At the r2SCAN meta-GGA level, the Y-Sc-Ni compound YSc4Ni5 in P4/mmm, no. 123 shows an energy of formation of -0.43 eV per atom.
At the r²SCAN+rVV10 level, FrAgCl4 (francium silver chloride) in C2/c, no. 15 shows an energy of formation of -1.13 eV per atom.
At the r²SCAN+rVV10 level, AgTi3Te6 (silver titanium telluride) in R-3, no. 148 shows an energy of formation of -0.71 eV per atom.
According to r2SCAN meta-GGA, the La-Au-Al compound La5Au3Al17 in I4mm, no. 107 has an energy of formation of -0.59 eV per atom.
At the r2SCAN meta-GGA level, CuAu2Zn6 in C2/m shows an energy of formation of -0.13 eV per atom.
At the r²SCAN+rVV10 level, Ba6As2PCl3 in C2/m, no. 12 shows an energy of formation of -2.02 eV per atom.
At the r2SCAN meta-GGA level, the Sr-Pd-Au compound SrPd3Au9 in C2/m, no. 12 shows an energy of formation of -0.27 eV per atom.
At the r2SCAN meta-GGA level, the La-Ir-Pt-Ga compound La2IrPt3Ga4 in P-4m2, no. 115 shows an energy of formation of -1.03 eV per atom.
According to r²SCAN+rVV10, K2BaZn2S4 (potassium barium zinc sulfide) in C2/m, no. 12 has an energy of formation of -1.42 eV per atom.
According to r2SCAN meta-GGA, the Pd-Cu-Au compound Pd2Cu3Au3 in Immm, no. 71 has an energy of formation of -0.09 eV per atom.
At the r²SCAN+rVV10 level, La4As2SeS in Imma, no. 74 shows an energy of formation of -2.14 eV per atom.
According to r²SCAN+rVV10, K3ScS3 (potassium scandium sulfide) in C2/m, no. 12 has an energy of formation of -1.69 eV per atom.
According to r2SCAN meta-GGA, LiThAsO in P4/nmm, no. 129 has an energy of formation of -2.36 eV per atom.
According to r²SCAN+rVV10, Ca3Te2Se in Immm has an energy of formation of -2.04 eV per atom.
According to r²SCAN+rVV10, NpHCl6 in P-1, no. 2 has an energy of formation of -1.52 eV per atom.
According to r²SCAN+U, LaNiNpO6 (lanthanum nickel neptunium oxide) in P-31c, no. 163 has an energy of formation of -2.75 eV per atom.